Computed values

* insertion of SiH$_2$ into the H$_3$Si–NH$_2$ bond: CCSD(T) at the basis limit dissociation energy of the complex back to reactants 94.08 kJ mol⁻¹, insertion activation energy ΔE‡ -42.19 kJ mol⁻¹, energy of reaction -217.10 kJ mol⁻¹
* the insertion of SiF2 into H3Ge-F: OrbMol (a learned potential, on PBE0 structures) dissociation energy of the complex back to reactants 31.04 kJ mol⁻¹, insertion activation energy ΔE‡ 12.41 kJ mol⁻¹, energy of reaction -218.80 kJ mol⁻¹